Calculated properties

When Ca2IrPd3Ge4 (P-4m2) is calculated with r2SCAN, the Ge 4p orbital occupancy per atom is 3.0 and the occupied Ge 4p band center relative to the Fermi level is -3.58 eV. When Ca4Mn3RuSi4 (P-4m2) is calculated with r2SCAN, the Ca 3d projected DOS at the Fermi level (states/eV per Ca atom) is 0.21, the Mn 3d projected DOS at the Fermi level (states/eV per Mn atom) is 0.22, the Ru 4d projected DOS at the Fermi level (states/eV per Ru atom) is 0.62 and the Si 3p projected DOS at the Fermi level (states/eV per Si atom) is 0.17. When ordered Mg1.5Hg1.5Pd (P-62m, #189) is calculated with r2SCAN, the formation energy is -0.42 eV atom⁻¹. We ran r2SCAN on Ag7Au2In2 (C2/m, #12) and found that its absorptive part ε_2 of the interband dielectric function averaged from 800 to 2500 nm is 46.